DFT results

| crystal | space group | system | method | remark | result |
|---|---|---|---|---|---|
| monoclinic PdIrLa4Te2 | P2/m | neutral Pd-on-Te antisite (PdTe) (site 2 of 2), 32 atoms per supercell | PBEsol | - | density of states within about 0.4 eV of the Fermi energy 0.611 states/eV per atom |
| hexagonal LuKO2 | P63/mmc | neutral H interstitial defect (H(i)), vs. pure elements, 32 atoms/cell | SCAN+rVV10 | doubtful: it includes the strain energy of another functional's geometry | formation energy 3.11 eV |
| rhombohedral Al2Ga3In3As8 | R3m | neutral As vacancy (VAs) (site 4 of 8), vs. pure elements, 64 atoms/cell | HSE06 | doubtful: it includes the strain energy of another functional's geometry | formation energy 2.49 eV |
| hexagonal Ni6ZrSi4 | P-6m2 | - | LDA | doubtful: the average over energy may be far from the value at the Fermi level itself, and can even change the other way | density of states within about 0.4 eV of the Fermi energy 0.503 states/eV per atom |
| SrNi3Si2 | P63/mmc | neutral Ni vacancy (7-fold site), 36-atom cell | mBEEF | - | density of states within about 0.4 eV of the Fermi energy 0.449 states/eV per atom |
| Zr5Si4 | P63/mcm | neutral Si vacancy (8-fold site), 36-atom cell, Si-rich | r2SCAN+D3(BJ)-ATM | - | formation energy 1.08 eV |
| trigonal Pd4Sc3Mg2 | P-3m1 | - | PBEsol | - | E_form -0.71 eV/atom |
| orthorhombic TiAg2K2Se4 | C222 | neutral Ti vacancy (VTi), 36 atoms per supercell | r2SCAN | doubtful: the moment doesn't fit the electron count, so bands are partly filled on this k-mesh | net spin magnetic moment per cell 3.561 Bohr magnetons; largest atomic spin magnetic moment 0.460 Bohr magnetons |
| KLi2Sb | Pmmn | (100) surface, 14.2 Å film | r2SCAN+rVV10 | doubtful: it includes the strain energy of another functional's geometry | γ_surf 0.59 J m⁻² |
| hexagonal Pt2LaSrP2 | P63/mmc | - | PBEsol | - | density of states within about 0.4 eV of the Fermi energy 0.356 states/eV per atom |
| PbCdSn2Se3S | Cm | - | PBEsol | doubtful: the cell and its end members may not have kept one structure | ΔH_mix relative to PbCdSn2Se4 (C2/m) and PbCdSn2S4 (C2/m) 2.347 meV/atom |
| rhombohedral Al2BiLaO6 | R3 | neutral O vacancy (VO) (site 2 of 2), vs. pure elements, 40 atoms/cell | r2SCAN+D3(BJ)-ATM | - | formation energy 5.43 eV |
| monoclinic ordered MoSe1.5Te0.5 | P2/m | sheet, layer count 3 | rev-vdW-DF2 | doubtful | E_vac − E_VBM 5.26 eV |
| zinc-blende ZnO | - | As dopant on an O site (AsO), 1 out of 16 | r2SCAN | - | net spin magnetic moment per cell 1 Bohr magnetons; largest atomic spin magnetic moment 0.257 Bohr magnetons |
| hexagonal Ga2Gd(11-20) | P6/mmm | 8.4 Å thick film | HSE06 | doubtful: it includes the strain energy of another functional's geometry | γ_surf 1.37 J m⁻² |
| orthorhombic ordered HgS0.125Te0.875 | Fmm2 | - | B3LYP | - | computed largest energy gap near the Fermi level 0.544 eV; computed energy gap between occupied and unoccupied states 0.544 eV |
| β-Pt2Si | - | - | PBEsol | - | density of states within about 0.4 eV of the Fermi energy 0.215 states/eV per atom |
| Sc2Te3 | R-3c | (0001) surface, 6.6 Å film | PBEsol | - | E_vac − E_VBM 4.65 eV |
| triclinic V2BaP4O14 | P-1 | - | TM | - | largest atomic spin magnetic moment 1.809 Bohr magnetons |
| tetragonal V3Te2 | I4/mmm | neutral vanadium vacancy (Vac(V)) (9-fold site), 25 atoms per supercell | HSE06+D3(BJ) | - | density of states within about 0.4 eV of the Fermi energy 0.513 states/eV per atom |
| orthorhombic SnTiS3Se | Imm2 | - | r2SCAN | - | density of states within about 0.4 eV of the Fermi energy 0.146 states/eV per atom |
| β-PbO2 | P42/mnm | (100) surface, 10.0 Å film | r2SCAN | - | computed direct gap Eg,dir 0.690 eV |
| Mg6Rh2Pt | P-3m1 | Zn substituting for Pt, 1 in 4 | SevenNet-l3i5 (machine-learned potential) | - | substitutional energy 1.71 eV |
| hexagonal NiYP | P63/mmc | neutral Y-on-Ni antisite (YNi), vs. pure elements, 36 atoms/cell | HSE06 | doubtful: it includes the strain energy of another functional's geometry | formation energy 3.71 eV |
| cubic Au4SrSb | F-43m | neutral Sb vacancy (VSb), 24 atoms per supercell | MS1 | - | density of states within about 0.4 eV of the Fermi energy 0.361 states/eV per atom |
| monoclinic Ga6P3As2Sb | Pm | neutral P vacancy (VP) (site 2 of 3), vs. pure elements, 24 atoms/cell | HSE06 | doubtful: it includes the strain energy of another functional's geometry | formation energy 3.28 eV |
| hexagonal PdCrAs | P-62m | - | LDA | - | density of states within about 0.4 eV of the Fermi energy 0.590 states/eV per atom; DOS spin polarization near EF 14.83 %; largest atomic spin magnetic moment 2.581 Bohr magnetons |
| hexagonal Sn2Al3CoLa3(10-10) | P-62m | 6.4 Å thick film | HSE06 | doubtful: it includes the strain energy of another functional's geometry | γ_surf 0.94 J m⁻² |
| orthorhombic W4V2Hf3 | Immm | - | PET-MAD-S 1.6 (machine-learned potential) | - | E_form -0.01 eV/atom |
| orthorhombic Fe5B2(100) | Cmmm | 7.2 Å thick film | AM05 | - | magnetization M 1.58 μ_B/atom |
| InAlPAs | I212121 | Cd substituting for Al, 1 in 8 | r2SCAN | - | computed largest energy gap near the Fermi level 1.404 eV; computed energy gap between occupied and unoccupied states 0.000 eV |
| rhombohedral TlHoSe2(11-20) | R-3m | 4.1 Å thick film | PBEsol | - | largest atomic spin magnetic moment 3.763 Bohr magnetons |